Computed values

Crystal; Theory; Remark; Dimerization energy per dimer, negative if bound [eV]
gaseous GaF(NMe2)2; ωB97M-V//r2SCAN+rVV10; only r2SCAN+rVV10 has a lab check's verdict; -2.24